First-principles data

- Al(N(CH3)2)3 + RuF5 → Al(N(CH3)2)3F + RuF4 (all species adsorbed, RuAl(110), Al/Ru termination): optB88-vdW//rev-vdW-DF2 (remark: the same calculation in rev-vdW-DF2 missed its lab check; the barrier may be far too high, as the top wasn't joined to the reactant; no saddle, as the path falls straight to the products; further bonds break past the saddle) E_max(proposed path) − ΣE(separately adsorbed reactants) 0.27 eV
- reaction of adsorbed HI with adsorbed F to give adsorbed HF and adsorbed I on Ru(0001) pre-covered with 11.8 F atoms per nm², slab cell with a surface area of 1.02 nm²: RPBE//rev-vdW-DF2 (remark: the barrier may be far too high, as the top wasn't joined to the reactant; a lower path, on which other bonds change too, may exist; no saddle, as the path falls straight to the products) E_max(proposed path) − ΣE(separately adsorbed reactants) 0.60 eV